Compound  Space group  Method  Principal component of the electric field gradient at the chromium site [×10²¹ V/m²]  η_Q(Cr)  Modulus of the chromium nuclear quadrupole coupling e²Qq/h [MHz]  max. NQR freq. (Cr) [MHz]
hexagonal Rb₃Cr₂Br₉  P6₃/mmc  r2SCAN+U+rVV10  -0.115  0.19  0.418  0.210